Computed values

With evGW0@PBEsol, we obtain for As₂Se₃ (P3̄m1) a computed lowest direct band-gap energy E_dir of 0.908 eV. As measured, As2Se3 (phase not stated) has a smallest direct gap of 2.2 eV (single crystal, optical absorption and photoconduction).
Calculations on V2Co5Ni (I4/mmm) with BEEF-vdW (remark: doubtful: it includes the strain energy of another functional's geometry) yield a ΔHf of -0.14 eV per atom.
With hybrid DFT (HSE06), we obtain for Sc₄Co₆InGa (P3̄m1) (remark: doubtful: it relaxed to a cell whose proportions differ from the given one's by over 8%) a V/N of 16.0 Å3/atom.
Calculations on Zr_Ti in TiMn₂Pt (P4/mmm) (substituted fraction x = 1/8) with DFT (r2SCAN) yield an electronic density of states near the Fermi level (within about 0.4 eV) of 0.884 states/eV per atom, a total magnetic moment per cell of 0.001 μB and a largest local magnetic moment (spin contribution) of 3.807 μB.
Calculations on Ta substituting for Ca in CaCu2O3 (Pmmn) (1 in 8) with vdW-DF2 (remark: doubtful: it includes the strain energy of another functional's geometry) yield a substitutional energy of -1.33 eV.
Calculations on a film with its surfaces parallel to the (100) planes of CaCo₂Si₂ (thickness ~10 Å, Pd replacing the outermost Co atoms) with PBEsol+DMFT yield a largest lasting magnetic moment of any d shell in the paramagnetic regime of 0.169 μB, a largest unscreened (instantaneous) d-shell local moment of 1.369 μB and a quasiparticle mass renormalisation of 1.196.
With mBEEF, we obtain for Pb_Sn (next to 2 Si and 2 Sn) in Sn₄Ge₃Si₅ (Pm) (substituted fraction x = 1/8) (remark: doubtful: it includes the strain energy of another functional's geometry) a substitutional energy of 0.49 eV.
With hybrid DFT (HSE06), we obtain for the AgAl₅(101̄0) surface (P3̄m1) (12.4 Å slab) a WF of 4.30 eV.
Calculations on the Y₂Zr₂O₇(010) surface (C2/m) (4.7 Å slab) with DFT (LDA) yield an IP of 5.45 eV.
Calculations on the Cs₂HgF₄(001) surface (I4/mmm) (14.2 Å slab) with DFT (r2SCAN) yield a computed lowest direct band-gap energy E_dir of 3.968 eV.
Calculations on Fe substituting for Mo in Nb2MoRu (Fm-3m) (1 in 8) with rMS-RPBEl yield an electronic density of states near the Fermi level (within about 0.4 eV) of 0.512 states/eV per atom, an electron spin polarization in an energy window around EF of 4.15 %, a total magnetic moment per cell of 1.843 μB and a largest local magnetic moment (spin contribution) of 2.045 μB.
Calculations on Cr_Ni (site 1 of 2) in La₄Ni₃O₈ (I4/mmm) (substituted fraction x = 1/6) with hybrid DFT (HSE06) (remark: doubtful: differences from other cells or methods may come from unequal k-meshes, smearings or other settings) yield a largest local magnetic moment (spin contribution) of 3.002 μB.